- Y6CdSi2S14 [P3]: r2SCAN average Bader volume per Y atom 14.6 Å3, average Bader volume per Cd atom 15.2 Å3, average Bader volume per Si atom 5.3 Å3, average Bader volume per S atom 26.5 Å3
- K6Co2O5 [P42/mnm]: r2SCAN+U average Bader volume per K atom 21.0 Å3, average Bader volume per Co atom 17.3 Å3, average Bader volume per O atom 18.9 Å3